DFT results

α-RbC₂N₃ (010), film thickness 9.8 Å by PBEsol → electron affinity 1.79 eV
La₂GaAlO₆ (100) (I4/m), film thickness 5.4 Å by PBEsol → electron affinity 2.49 eV
CdZn2SeTe2 (P3m1), (11-20) surface, 4.3 Å film by HSE06 → electron affinity 2.91 eV
InP, (110) slab, slab thickness of about 12 Å by HSE06@PBE → electron affinity 3.77 eV